According to rVV10, NbWTa2S3Te3Se2 (P3m1) has a cell length a of 3.497 angstrom, a unit-cell parameter c of 26.39 angstrom, a volumetric mass density of 7.580 g/cm³, a mean distance to the closest neighbouring atom of 2.619 angstrom, a minimum first-shell coordination distance d_min of W of 2.595 angstrom and a longest W bond length in the first coordination shell of 2.761 angstrom.

At the PBE level, beta-Ta (P42/mnm) shows a cell length a of 10.24 angstrom, a unit-cell parameter c of 5.337 angstrom, a volumetric mass density of 16.09 g/cm³, a mean distance to the closest neighbouring atom of 2.735 angstrom, a minimum first-shell coordination distance d_min of Ta of 2.662 angstrom and a longest Ta bond length in the first coordination shell of 3.375 angstrom. Measurements on Ta (P42/mnm) find a = 10.194, c = 5.313 Å (β) and a density of 16.326 g/cm³ (β).

According to PBE+D3(BJ), InSbSe2Te (R3m) has a cell length a of 4.111 angstrom, a unit-cell parameter c of 28.09 angstrom, a volumetric mass density of 6.327 g/cm³ and a mean distance to the closest neighbouring atom of 2.822 angstrom.

According to r²SCAN, Pb2Cd2SnTe5 (R3m) ((0001) biaxial strain, ε = +1.5%) has a cell length a of 4.536 angstrom, a unit-cell parameter c of 53.90 angstrom, a volumetric mass density of 7.242 g/cm³, a mean distance to the closest neighbouring atom of 3.158 angstrom, a minimum first-shell coordination distance d_min of Pb of 3.245 angstrom and a longest Pb bond length in the first coordination shell of 3.257 angstrom.